Simulation summary

Ag2SiSe3 (space group Cmc21), manganese dopant on a silicon site (Mn_Si)
functional: the study of a defect (r2SCAN+rVV10, along one configuration coordinate)
FWHM of the defect emission band at 300 K: 0.21 eV
total Huang-Rhys (HR) factor of the defect centre: 6.5

Cu2ZnIn2S5 (space group Cm), vanadium dopant on an indium site
functional: the study of a defect (r2SCAN, along one configuration coordinate)
FWHM of the defect emission band at 300 K: 0.19 eV

Li4TaNb3O12 (space group R3), Sn on Ta's site
functional: the study of a defect (r2SCAN, along one configuration coordinate)
FWHM of the defect emission band at 300 K: 0.71 eV
total Huang-Rhys (HR) factor of the defect centre: 23.8

MgZn4Te5 (space group P3m1), silver dopant on a magnesium site (Ag_Mg)
functional: the study of a defect (r2SCAN+rVV10, along one configuration coordinate)
FWHM of the defect emission band at 300 K: 0.28 eV
total Huang-Rhys (HR) factor of the defect centre: 8.4

Ba3Te2O9 (space group P63/mmc), Ta on Te's site
functional: the study of a defect (r2SCAN, along one configuration coordinate)
FWHM of the defect emission band at 300 K: 0.74 eV
total Huang-Rhys (HR) factor of the defect centre: 25.7

O1-NiO2, bismuth dopant on a nickel site (Bi_Ni)
functional: the study of a defect (r2SCAN+rVV10, along one configuration coordinate)
FWHM of the defect emission band at 300 K: 0.35 eV
total Huang-Rhys (HR) factor of the defect centre: 4.6

Zn(N3)2 (space group P21/c), Li on Zn's site
functional: the study of a defect (r2SCAN+rVV10, along one configuration coordinate)
FWHM of the defect emission band at 300 K: 0.87 eV
total Huang-Rhys (HR) factor of the defect centre: 331.5

MgCdSi2As4 (space group I-4), rubidium dopant on a cadmium site (Rb_Cd)
functional: the study of a defect (r2SCAN, along one configuration coordinate)
FWHM of the defect emission band at 300 K: 0.28 eV
total Huang-Rhys (HR) factor of the defect centre: 9.6

ScAl3N4 (space group Cm), cadmium dopant on an aluminum site (Cd_Al)
functional: the study of a defect (r2SCAN, along one configuration coordinate)
FWHM of the defect emission band at 300 K: 0.44 eV
total Huang-Rhys (HR) factor of the defect centre: 5.7

Cu2HgGeSeS3 (space group Cm), titanium dopant on a copper site (Ti_Cu)
functional: the study of a defect (r2SCAN, along one configuration coordinate)
FWHM of the defect emission band at 300 K: 0.26 eV
total Huang-Rhys (HR) factor of the defect centre: 7.5

Sr2HfO4 (space group P42/ncm), rubidium dopant on a strontium site (Rb_Sr)
functional: the study of a defect (r2SCAN, along one configuration coordinate)
FWHM of the defect emission band at 300 K: 0.72 eV
total Huang-Rhys (HR) factor of the defect centre: 29.5

Cu2GeTeS2 (space group Imm2), vanadium dopant on a copper site
functional: the study of a defect (r2SCAN, along one configuration coordinate)
FWHM of the defect emission band at 300 K: 0.19 eV
total Huang-Rhys (HR) factor of the defect centre: 4.1

CuCdGaS3 (space group Cm), calcium dopant on a gallium site (Ca_Ga)
functional: the study of a defect (r2SCAN, along one configuration coordinate)
FWHM of the defect emission band at 300 K: 0.20 eV

Ba2V2O7 (space group P-1), Sb on O's site
functional: the study of a defect (r2SCAN, along one configuration coordinate)
FWHM of the defect emission band at 300 K: 0.54 eV
total Huang-Rhys (HR) factor of the defect centre: 13.7

α-TeO2 (space group P41212), tin dopant on a tellurium site (Sn_Te)
functional: the study of a defect (r2SCAN, along one configuration coordinate)
FWHM of the defect emission band at 300 K: 0.61 eV
total Huang-Rhys (HR) factor of the defect centre: 20.1

AgP15 (space group P-1), tungsten dopant on a phosphorus site (W_P)
functional: the study of a defect (r2SCAN+rVV10, along one configuration coordinate)
FWHM of the defect emission band at 300 K: 0.23 eV
total Huang-Rhys (HR) factor of the defect centre: 6.3

Mg3V2O8 (space group Cmce), tin dopant on a vanadium site (Sn_V)
functional: the study of a defect (r2SCAN, along one configuration coordinate)
FWHM of the defect emission band at 300 K: 0.62 eV
total Huang-Rhys (HR) factor of the defect centre: 17.6

CaZnOS (space group P63mc), thallium dopant on a calcium site (Tl_Ca)
functional: the study of a defect (r2SCAN, along one configuration coordinate)
FWHM of the defect emission band at 300 K: 0.52 eV
total Huang-Rhys (HR) factor of the defect centre: 17.3

SrBi2O4 (space group C2/m), Ge on Bi's site
functional: the study of a defect (r2SCAN+rVV10, along one configuration coordinate)
FWHM of the defect emission band at 300 K: 0.62 eV
total Huang-Rhys (HR) factor of the defect centre: 25.8

X2-Y2SiO5, iron dopant on a silicon site (Fe_Si)
functional: the study of a defect (r2SCAN, along one configuration coordinate)
FWHM of the defect emission band at 300 K: 0.80 eV
total Huang-Rhys (HR) factor of the defect centre: 16.4

LiNb3O8 (space group P21/c), titanium dopant on a niobium site (Ti_Nb)
functional: the study of a defect (r2SCAN, along one configuration coordinate)
FWHM of the defect emission band at 300 K: 0.78 eV
total Huang-Rhys (HR) factor of the defect centre: 23.1

Ag2S3 (space group Fdd2), antimony dopant on a sulfur site (Sb_S)
functional: the study of a defect (r2SCAN, along one configuration coordinate)
FWHM of the defect emission band at 300 K: 0.25 eV
total Huang-Rhys (HR) factor of the defect centre: 10.9

Te2SeO7 (space group Pmn21), germanium dopant on a selenium site (Ge_Se)
functional: the study of a defect (r2SCAN+rVV10, along one configuration coordinate)
FWHM of the defect emission band at 300 K: 0.66 eV
total Huang-Rhys (HR) factor of the defect centre: 13.6

MgBeSi2P4 (space group I-4), silver dopant on a magnesium site (Ag_Mg)
functional: the study of a defect (r2SCAN, along one configuration coordinate)
FWHM of the defect emission band at 300 K: 0.23 eV
total Huang-Rhys (HR) factor of the defect centre: 3.2